With v2-sregTM, we obtain for a (0001)-oriented Ag3Al4 surface in R-3m (15.2 Å film) an electronic DOS in a window of about ±0.2 eV centered on the Fermi energy of 0.381 states/eV per atom.
Calculations on the (010) surface of ScTa2Ru in Immm (6.7 Å film) with HSE06 hybrid DFT yield an electronic DOS in a window of about ±0.2 eV centered on the Fermi energy of 0.801 states/eV per atom.